Simulation summary

formula, space group, method, remark, enthalpy of formation [eV per atom]
Hg4Mg2Se5S, Cm, HSE06, -, -0.68
KGaH4, F-43m, GAM, -, -0.10
RbPCl6, C2/m, RPA@r²SCAN, doubtful: it includes the strain energy of another functional's geometry, -1.05
Mo2TiTa3, P4/mmm, SCAN, -, -0.11